Computed values

In the lab, MgTiO3 (R-3) shows a band gap of 3.7 eV (298 K). Calculations on geikielite (magnesium titanium trioxide) with HSE03 yield a computed band gap of 5.0 eV.